DFT results

monoclinic F5TeTl [#11] was studied in DD-r2SCANH with spin-orbit coupling, where its DD-r2SCANH minimum direct gap minus fundamental gap equals 0.22 eV.